Simulation summary

HSE06 on r2SCAN geometries gives hexagonal wurtzite-phase CdS, space group P6₃mc (No. 186), with In on 6.25% of the Cd sites (1.2×10^21 cm^-3) (periodic impurity array (q = 0), undoped r2SCAN+rVV10 latt. params., w/o SOC) (remark: this method missed its lab check; the mass is rough, as the band is strongly mixed) an optical effective mass of the electrons of 0.498 m_e and a unscreened plasma energy of 1.86 eV.
LAK on r2SCAN geometries predicts that bulk InSb (F-43m) in which 3.12% of the indium sites are occupied by tin (impurity density 4.5×10²⁰ cm⁻³) (periodic impurity array (q = 0), undoped r2SCAN+rVV10 latt. params., w/o SOC) (remark: the same calculation in HSE06 missed its lab check; the sampled k-points may miss some valleys) has an optical effective mass of the electrons of 0.173 m_e and a unscreened plasma energy of 1.89 eV.
TASK on r2SCAN geometries gives BP (F-43m) with Ge on 6.25% of the B sites (2.7×10²¹ cm⁻³) (periodic array of neutral dopants, at the undoped r2SCAN lattice, no spin-orbit coupling) (remark: the same calculation in HSE06 missed its lab check) an optical effective mass of the electrons of 0.411 m_e and a unscreened plasma energy of 3.00 eV.
HSE06 on r2SCAN geometries predicts that CdTe (F-43m) with Br on 3.12% of the Te sites (4.5×10²⁰ cm⁻³) (periodic array of neutral dopants, at the undoped r2SCAN+rVV10 lattice, no spin-orbit coupling) (remark: this method missed its lab check; the sampled k-points may miss some valleys) has an optical effective mass of the electrons of 0.352 m_e and a unscreened plasma energy of 1.33 eV.
DFT (r2SCAN) gives InSb (F-43m) with S on 3.12% of the Sb sites (4.5×10²⁰ cm⁻³) (periodic array of neutral dopants, at the undoped r2SCAN+rVV10 lattice, no spin-orbit coupling) (remark: the same calculation in HSE06 missed its lab check; the sampled k-points may miss some valleys) an optical effective mass of the electrons of 0.183 m_e and a unscreened plasma energy of 1.84 eV.
TASK on r2SCAN geometries predicts that ZnO:Ge (P63mc, [Ge] = 1.2×10²¹ cm⁻³, 2.78% of Zn sites) (periodically repeated neutral impurity with 3m point symmetry, at the pure host's r2SCAN lattice constants, SOC not included) (remark: the same calculation in HSE06 missed its lab check; another form is close in energy, and other methods may prefer it) has an optical effective mass of the electrons of 0.548 m_e and a unscreened plasma energy of 2.43 eV.
DFT (r2SCAN) gives orthorhombic MgZnO$_2$ (Pmc2₁) doped with Hf at 3.12% of the Mg sites, i.e. 6.6×10²⁰ Hf per cm³ (ordered alloy, periodic dopants in charge state q = 0, undoped lattice parameters from r2SCAN, w/o SOC) (remark: the same calculation in HSE06 missed its lab check) an optical effective mass of the electrons of 0.505 m_e and a unscreened plasma energy of 1.90 eV.